First-principles data

Compound & Symmetry & Case & Theory & Separation of the neighboring silicon atoms pulled apart most when sheared to 0% strain [angstrom] & Separation of the neighboring silicon atoms pulled apart most when sheared to 1.4% strain [angstrom] & Separation of the neighboring silicon atoms pulled apart most when sheared to 3.5% strain [angstrom] & Separation of the neighboring silicon atoms pulled apart most when sheared to 7% strain [angstrom] & Separation of the neighboring silicon atoms pulled apart most when sheared to 10.5% strain [angstrom] & Separation of the neighboring silicon atoms pulled apart most when sheared to 14% strain [angstrom] \\
\hline
Si & Fd-3m & ordered alloy with C on 1 of 8 Si sites, neutral Si7C cell of symmetry P-43m, in shear on (111) along [11-2], other stresses relaxed & r2SCAN meta-GGA & 2.323 & 2.326 & 2.331 & 2.342 & 2.355 & 2.371 \\